{"compound": "monoclinic Rb2KInF6", "method": "r2SCAN", "conduction-band effective mass [m_0]": 0.59}
{"compound": "triclinic C12H12Br2CdN2O2", "space_group": "P-1", "method": "r2SCAN+rVV10", "conduction-band effective mass [m_0]": 2.60}